First-principles data

According to DFT (r2SCAN), Hf₃N₂O₃ (No. 63) (uniaxially strained by +0.75% along [001]) has a volume of 13.8 Å³/atom.